Relaxed structures from a DFT study of O on Se's site in free-standing monolayer WSe2 (2H) under 4% biaxial tension

They can include metastable forms and reference structures, such as a clean host or a free molecule. Learned potentials proposed many of the starting structures, and made any amorphous part.

A slab (OSe71W36, charge +1, net moment 1 μB), relaxed in HSE06:
108
Lattice="20.5122 0 0 -10.2561 17.7641 0 0 0 19" pbc="T T F"
Se 0 1.973 7.746
Se 3.396 1.99 7.975
Se 6.828 1.977 8.011
Se 10.256 1.975 8.017
Se 13.684 1.977 8.01
Se 17.116 1.99 7.975
Se -1.713 4.906 7.975
Se 1.713 4.906 7.975
Se 5.129 4.934 8.004
Se 8.546 4.933 8.02
Se 11.966 4.933 8.02
Se 15.383 4.934 8.004
Se -3.418 7.884 8.011
Se 0 7.89 7.992
Se 3.418 7.884 8.011
Se 6.837 7.894 8.02
Se 10.256 7.894 8.023
Se 13.675 7.894 8.02
Se -5.131 10.853 8.017
Se -1.71 10.852 8.012
Se 1.71 10.852 8.012
Se 5.13 10.853 8.017
Se 8.547 10.855 8.02
Se 11.965 10.855 8.02
Se -6.846 13.821 8.011
Se -3.422 13.816 8.012
Se 0 13.815 8.011
Se 3.421 13.816 8.012
Se 6.846 13.821 8.01
Se 10.256 13.814 8.004
Se -8.572 16.787 7.975
Se -5.132 16.778 7.992
Se -1.711 16.778 8.012
Se 1.711 16.778 8.012
Se 5.132 16.778 7.992
Se 8.572 16.787 7.975
W 0 0.148 9.529
W -1.58 2.885 9.529
W 1.58 2.885 9.529
W 3.394 0.013 9.587
W 6.823 0.001 9.62
W 10.256 0.001 9.629
W 13.689 0.001 9.62
W 17.118 0.013 9.587
W 5.099 2.963 9.613
W 8.539 2.958 9.632
W 11.973 2.958 9.632
W 15.413 2.963 9.612
W 0 5.892 9.587
W 3.407 5.893 9.613
W 6.829 5.916 9.632
W 10.256 5.919 9.638
W 13.682 5.916 9.632
W 17.105 5.893 9.612
W -5.123 8.875 9.632
W -1.704 8.867 9.62
W 1.704 8.867 9.62
W 5.123 8.875 9.632
W 8.546 8.882 9.638
W 11.966 8.881 9.638
W -6.84 11.849 9.632
W -3.42 11.841 9.629
W 0 11.839 9.627
W 3.42 11.841 9.629
W 6.84 11.849 9.632
W 10.256 11.85 9.632
W -5.137 14.814 9.62
W -1.712 14.803 9.627
W 1.711 14.803 9.627
W 5.137 14.814 9.62
W 8.564 14.826 9.612
W 11.948 14.826 9.612
O 0 1.973 10.52
Se 3.319 1.979 11.191
Se 6.808 1.973 11.235
Se 10.256 1.971 11.246
Se 13.704 1.973 11.235
Se 17.193 1.979 11.191
Se -1.665 4.844 11.191
Se 1.665 4.844 11.191
Se 5.108 4.922 11.238
Se 8.54 4.929 11.25
Se 11.972 4.929 11.25
Se 15.404 4.922 11.238
Se -3.404 7.869 11.235
Se 0 7.859 11.225
Se 3.404 7.869 11.235
Se 6.83 7.891 11.25
Se 13.682 7.891 11.25
Se -1.708 10.845 11.24
Se 1.708 10.845 11.24
Se -5.127 10.855 11.246
Se 5.127 10.855 11.246
Se 8.546 10.862 11.25
Se 11.966 10.862 11.25
Se -6.852 13.841 11.235
Se -3.427 13.821 11.24
Se 0 13.815 11.243
Se 3.426 13.822 11.24
Se 6.852 13.841 11.235
Se 10.256 13.839 11.238
Se -5.159 16.794 11.225
Se -1.719 16.78 11.24
Se 1.719 16.78 11.239
Se 5.159 16.794 11.225
Se -8.602 16.859 11.191
Se 8.602 16.859 11.191
Se 10.256 7.894 11.254
